Crystal	Space group	System	Method	Remark	Grain-interior phonon thermal conductivity parallel to a at 100 nm grain size [W m-1 K-1]	Single-grain lattice thermal conductivity κ$_{l}$ (b axis, 100 nm grain) [W m-1 K-1]	c-axis lattice thermal conductivity of a single 100 nm grain [W m-1 K-1]
Mn$_{3}$(BO$_{3}$)$_{2}$	Pnnm, #58	absolute temperature 600 K	r²SCAN+U	-	2.1	2.2	1.9
Zn$_{2}$(TeO$_{3}$)F$_{2}$	Pnma, #62	absolute temperature 300 K	DFT-r2SCAN	-	1.7	2.8	1.8
ZnCoON	P4/nmm, #129	absolute temperature 600 K	DFT-r2SCAN	-	6.8	6.8	3.2
SrVTeO6	P-31c, #163	600 K	DFT-r2SCAN	-	2.1	2.1	1.2
ZnBeTe2	P-4m2	at 300 K	r²SCAN+rVV10	-	10	10	7.4
LiInSi$_{2}$O$_{6}$	C2/c, #15	absolute temperature 300 K	DFT-r2SCAN	-	4.0	3.9	8.1
SrMg$_{2}$Bi$_{2}$	P$\bar{3}$m1, #164	absolute temperature 300 K	r²SCAN+rVV10	-	3.7	3.7	3.4
BaSm2PtO5	P4/mbm	at 600 K	DFT-r2SCAN	-	1.6	1.6	2.0
PbFCl-type NdSeF	-	absolute temperature 300 K	DFT-r2SCAN	-	3.7	3.7	3.0
SrAl$_{2}$As$_{2}$O$_{7}$	R32, #155	absolute temperature 600 K	DFT-r2SCAN	-	2.2	2.2	1.6
MnRhTeO$_{6}$	P$\bar{3}$1c, #163	absolute temperature 300 K	r²SCAN+U	metallic, and in good metals electrons carry most of the heat; the lattice part leaves out scattering by electrons, so may be too high	8.1	8.1	3.6
Ba2SiO2S2	P21/m	at 600 K	DFT-r2SCAN	-	0.75	1.4	0.80
RbNbOBr$_{4}$	C2, #5	absolute temperature 300 K	r²SCAN+rVV10	-	0.41	1.9	0.79
UMoO5	Pcca, #54	300 K	r²SCAN+U	-	4.4	7.4	3.2
AcCl$_{3}$	P6$_{3}$/m, #176	absolute temperature 600 K	r²SCAN+rVV10	-	0.84	0.84	1.6
ScGeNbO$_{6}$	P4$_{2}$nm, #102	absolute temperature 600 K	DFT-r2SCAN	-	4.2	4.2	3.9
AgCuPO$_{4}$	I$\bar{4}$, #82	absolute temperature 300 K	DFT-r2SCAN	-	2.0	2.0	0.81
SrMgO$_{2}$	Pnma, #62	absolute temperature 600 K	DFT-r2SCAN	-	3.0	4.3	2.2
TaVO4	C2/m	at 600 K	r²SCAN+U	-	3.7	7.2	3.6
K$_{2}$YF$_{5}$	Pnma, #62	absolute temperature 300 K	DFT-r2SCAN	-	1.0	1.5	1.0
Cu$_{2}$HgSiTeS$_{3}$	Cm, #8	absolute temperature 300 K	DFT-r2SCAN	-	0.78	0.71	0.61
Ba$_{3}$Sr$_{3}$NbO$_{8}$	R$\bar{3}$m, #166	absolute temperature 300 K	DFT-r2SCAN	metallic, and in good metals electrons carry most of the heat; the lattice part leaves out scattering by electrons, so may be too high	1.2	1.2	1.3
KSmHP$_{3}$O$_{10}$	P$\bar{1}$, #2	absolute temperature 600 K	DFT-r2SCAN	-	0.97	0.85	1.0
olivine-type LiInGeO$_{4}$	-	absolute temperature 300 K	DFT-r2SCAN	-	1.9	2.9	2.4